PBEsol on HSE06 geometries predicts that a defect pair of a Hf-for-Si substitution and a P-for-Si substitution in beta-Si3N4 (charge 0, spin 1/2, about C1 symmetry, nucleus: Si with 4 N at 1.66 to 1.74 Å, 3.05 Å from the atom with the most spin) (remark: this charge is never the stable one; the isotropic part lacks core polarization) has an isotropic ²⁹Si hyperfine coupling a of -42.9 MHz and an axial ²⁹Si hyperfine coupling b (A∥ = a + 2b) of -2.19 MHz.
r2SCAN predicts that an In atom (bonded to 5 O; 2.67 Å from the defect) at interstitial H (charge -1; as a hydroxyl; nearest metals Zn at 2.6 Å, In at 2.7 Å, Ga at 3.4 Å, Ga at 3.5 Å and Zn at 3.6 Å) in low-density a-InGaZnO4 (ρ = 5.24 g/cm³) (remark: such values missed their lab check, which had only other elements; a learned potential made the glass; metals trap two of the electrons, and in HSE06 such forms are almost never as stable as charge +1; includes a lasting rearrangement of the glass) has a quadrupole coupling C_Q of ¹¹⁵In of 279 MHz and a field-gradient asymmetry η of 0.52.
transition-state theory on rev-vdW-DF2//r2SCAN+rVV10 predicts that the etch step (*Ge)Ge(OH)3 + H2O(g) → *GeH + Ge(OH)4(g) (H2O breaking the last Ge-Ge back bond) on H-Ge(111) surface with each top Ge atom singly terminated (computational cell spanning 1.25 nm² in the surface plane) (remark: r2SCAN+rVV10 missed its lab check on barriers) has a log10 of the rate of crossing the barrier in s⁻¹ (from the gas at 1 Torr, per free site, 25 °C) of -19.6, a log10 of the rate of crossing the barrier in s⁻¹ (from the gas at 1 Torr, per free site, 250 °C) of -10.4, a log10 of the rate of crossing the barrier in s⁻¹ (from the gas at 1 Torr, per free site, 600 °C) of -5.4, a log10 of the rate constant of crossing the barrier in s⁻¹ (from the adsorbed state, 25 °C) of -16.1, a log10 of the rate constant of crossing the barrier in s⁻¹ (from the adsorbed state, 250 °C) of -3.9 and a log10 of the rate constant of crossing the barrier in s⁻¹ (from the adsorbed state, 600 °C) of 2.5.
rev-vdW-DF2//r2SCAN+rVV10 predicts that the reaction PH3(g) → PH2* + H* (dissociative adsorption; PH2 goes to the In rest atom and H to the In adatom) at an adatom and the nearest rest atom (bare In and bare In) on clean InN(0001)-(2×2) surface with In adatoms (cell cross-section 1.30 nm² parallel to the surface) (remark: r2SCAN+rVV10 missed its lab check on barriers; its electronic state is in doubt) has a transition-state energy (relative to the separated reactants) of -0.11 eV and a reverse barrier of 0.99 eV.